La3MoO7 in Pmn21 was studied in r²SCAN+U, where its average Bader charge of La equals 2.15 e, its average Bader charge of Mo equals 2.64 e and its average Bader charge of O equals -1.30 e.

Within r2SCAN meta-GGA, Ni2PtAl3 intermetallic in #164 is found to have an interband imaginary permittivity ε″ at 0.5 eV of 25, an interband imaginary permittivity ε″ at 0.75 eV of 8.3, an interband imaginary permittivity ε″ at 1 eV of 4.5, an interband imaginary permittivity ε″ at 1.25 eV of 5.2, an interband imaginary permittivity ε″ at 1.5 eV of 4.9 and an interband imaginary permittivity ε″ at 2 eV of 6.3.